Calculated properties

| crystal | space group | method | remark | ω_max(Γ) [1/cm] |
|---|---|---|---|---|
| O9Pb2SnZr3 | P-3m1, no. 164 | SevenNet-0 (machine-learned potential) | without LO-TO splitting | 807 |
| D022 Al3Ta | I4/mmm, no. 139 | DFT-r2SCAN | without LO-TO splitting | 369 |